1. germanium (110) surface, fully hydrogen-terminated with one H per top Ge atom, after adsorbing 1.5 HCl per nm², in-plane supercell area: 1.36 nm2: r2SCAN+rVV10 (remark: a rebuilt layer, which a real surface needn't reach) mean Bader charge (added H bonded to 1 Ge) -0.30 e, mean H-Ge bond length (added H bonded to 1 Ge) 1.521 Å
2. (110) face of W carrying half a monolayer of O adatoms in threefold hollows with 2×1 periodicity, following adsorptive uptake of 21.2 F per nm², in-plane supercell area: 1.13 nm2: r2SCAN+rVV10 (remark: a rebuilt layer, which a real surface needn't reach) mean Bader charge (added F bonded to 1 W) -0.59 e, mean F-W bond length (added F bonded to 1 W) 1.845 Å
3. β-Si₃N₄(10-10) (4.5 NH₂/nm², 4.5 NH/nm²) after uptake of 1.5 HCl/nm², in-plane supercell area: 1.32 nm2: r2SCAN+rVV10 mean Bader charge (added Cl held by hydrogen bonds alone) -0.81 e
4. originally bare (0001) face of alpha-Al₂O₃ with 5.1 oxygen atoms removed per square nanometer and 2 Br put in place of each, in-plane supercell area: 1.37 nm2: r2SCAN+rVV10 (remark: a rebuilt layer, which a real surface needn't reach) mean Bader charge (added Br bonded to 1 Al) -0.79 e, mean Br-Al bond length (added Br bonded to 1 Al) 2.270 Å
5. initially adsorbate-free 4H-SiC(11-20) bearing 0.9 adsorbed HCl per nm², in-plane supercell area: 1.07 nm2: r2SCAN+rVV10 mean Bader charge (added H bonded to 1 C) 0.05 e, mean H-C bond length (added H bonded to 1 C) 1.098 Å
6. H-covered GaAs(110) at a coverage of 5.9 H atoms/nm², starting from the clean surface, in-plane supercell area: 1.35 nm2: r2SCAN+rVV10 mean Bader charge (added H bonded to 1 Ga) -0.35 e, mean H-Ga bond length (added H bonded to 1 Ga) 1.551 Å
7. HBr-dosed m-WO₃(001), initially clean, at an uptake of 3.7 HBr nm⁻², in-plane supercell area: 1.08 nm2: r2SCAN+rVV10 mean Bader charge (added Br bonded to 1 W) -0.51 e, mean Br-W bond length (added Br bonded to 1 W) 2.650 Å
8. α-MoO₃(010) (initially bare) at a coverage of 10.8 HBr/nm², in-plane supercell area: 1.29 nm2: r2SCAN+rVV10 (remark: a rebuilt layer, which a real surface needn't reach; the slab may be too thin) mean Bader charge (added Br bonded to 1 Mo) -0.30 e, mean Br-Mo bond length (added Br bonded to 1 Mo) 2.426 Å
9. initially bare ZrN(100), after replacing 1.2 N per nm² by O, 0.84 nm² cell: r2SCAN+rVV10 mean Bader charge (added O bonded to 5 Zr) -1.51 e, mean O-Zr bond length (added O bonded to 5 Zr) 2.373 Å
10. surface-hydroxylated m-ZrO₂(001) having 7.5 bridging hydroxyls (OH) per nm² and then taking up 7.5 HCl/nm², in-plane supercell area: 1.07 nm2: r2SCAN+rVV10 (remark: a rebuilt layer, which a real surface needn't reach) mean Bader charge (added Cl bonded to 1 Zr) -0.69 e, mean Cl-Zr bond length (added Cl bonded to 1 Zr) 2.569 Å
11. initially bare Nb(110), after adsorbing 19.6 S per nm², 0.92 nm² cell: r2SCAN+rVV10 (remark: a rebuilt layer, which a real surface needn't reach) mean Bader charge (added S bonded to 5 Nb) -1.14 e, mean S-Nb bond length (added S bonded to 5 Nb) 2.569 Å
12. initially bare InP(110), after adsorbing 10.9 Br per nm², 1.47 nm² cell: r2SCAN+rVV10 (remark: a rebuilt layer, which a real surface needn't reach) mean Bader charge (added Br bonded to 1 In) -0.51 e, mean Br-In bond length (added Br bonded to 1 In) 2.490 Å
13. bixbyite Y₂O₃(111), initially bare, in which S has replaced 6.2 O nm⁻², in-plane supercell area: 1.94 nm2: r2SCAN+rVV10 (remark: a rebuilt layer, which a real surface needn't reach) mean Bader charge (added S bonded to 3 Y) -1.34 e, mean S-Y bond length (added S bonded to 3 Y) 2.672 Å
14. initially clean Mo(211) after adsorption of 16.5 N atoms per nm², in-plane supercell area: 0.97 nm2: r2SCAN+rVV10 (remark: a rebuilt layer, which a real surface needn't reach; its electronic state is in doubt; r2SCAN+rVV10's magnetism here may be an artefact) mean Bader charge (added N bonded to 5 Mo, with at least one of those over 0.6 Å above it) -1.44 e, mean N-Mo bond length (added N bonded to 5 Mo, with at least one of those over 0.6 Å above it) 2.084 Å
15. Si₀.₅Ge₀.₅(100)-p(2×2) buckled dimers + 19.6 O/nm² (adsorbed on the bare surface), in-plane supercell area: 1.23 nm2: r2SCAN+rVV10 (remark: a rebuilt layer, which a real surface needn't reach; one random arrangement of the alloy) mean Bader charge (added O bonded to 2 Si) -1.69 e, mean O-Si bond length (added O bonded to 2 Si) 1.628 Å
16. initially bare rutile SnO2(110), after adsorbing 4.7 HBr per nm², 1.29 nm² cell: r2SCAN+rVV10 (remark: sensitive to the slab's thickness) mean Bader charge (added Br bonded to 1 Sn) -0.50 e, mean Br-Sn bond length (added Br bonded to 1 Sn) 2.584 Å
17. initially clean Pt(111) after adsorption of 5.0 Br atoms per nm², in-plane supercell area: 0.80 nm2: r2SCAN+rVV10 (remark: r2SCAN+rVV10's magnetism here may be an artefact) mean Bader charge (added Br bonded to 3 Pt, in an fcc hollow) -0.20 e, mean Br-Pt bond length (added Br bonded to 3 Pt, in an fcc hollow) 2.623 Å